{"compound": "bare Rh(111) following fluorine adsorption, 12.1 × 10¹⁴ cm⁻² F added", "system": "lateral cell area of 0.75 nm²", "method": "r2SCAN+rVV10", "remark": "a rebuilt layer, which a real surface needn't reach; r2SCAN+rVV10's magnetism here may be an artefact; this method missed its lab check on level shifts", "work function Φ [eV]": 6.75, "modification-induced work function change, ΔΦ [eV]": 1.51}